Calculated properties

PtAuNi2Si2 (space group P3m1), -1.5% biaxial strain in the (0001) plane by DFT (PBE) → electronic density of states near the Fermi level (within about 0.2 eV) 0.389 states/eV per atom
Ga2Pt (space group P4/mmm) by DFT (PBE) → electronic density of states near the Fermi level (within about 0.2 eV) 0.513 states/eV per atom, average Fermi velocity 6.736 10⁵ m/s
BaEuAl8 (space group Cmmm) by DFT (PBE) (remark: doubtful) → electronic density of states near the Fermi level (within about 0.2 eV) 0.363 states/eV per atom, degree of spin polarisation around EF 26.13 %
L12 NiAu3, -1.5% strain applied along the [110] axis by DFT (PBEsol) (remark: doubtful) → electronic density of states near the Fermi level (within about 0.2 eV) 0.637 states/eV per atom, average Fermi velocity 4.901 10⁵ m/s
FePd (space group Pm-3m) by revPBE (remark: not the ground state) → electronic density of states near the Fermi level (within about 0.2 eV) 1.369 states/eV per atom, average Fermi velocity 2.828 10⁵ m/s, degree of spin polarisation around EF -83.29 %, max. atomic spin moment ms 3.153 Bohr magnetons; vs expt.: FePd (CuAu (L1_0) type, ordered, P4/mmm): ordered moment 2.9 μB (for Fe, extrapolated to 0 K, neutron diffraction and magnetization)
Hf2CoNi2Si4 (space group Imm2), at 5 GPa by SCAN → electronic density of states near the Fermi level (within about 0.2 eV) 0.579 states/eV per atom
WZrSe4 (space group P-6m2) by DFT (LDA) (remark: doubtful) → electronic density of states near the Fermi level (within about 0.2 eV) 0.213 states/eV per atom
RuCo3GeSi3 (space group R3), (0001) biaxial strain, ε = +0.75% by DFT (PBEsol) → electronic density of states near the Fermi level (within about 0.2 eV) 0.620 states/eV per atom, degree of spin polarisation around EF -44.41 %, max. atomic spin moment ms 0.269 Bohr magnetons, energy relative to the unstrained structure 1.544 meV/atom, direction-averaged in-plane stress σip (positive for tension) 2.696 GPa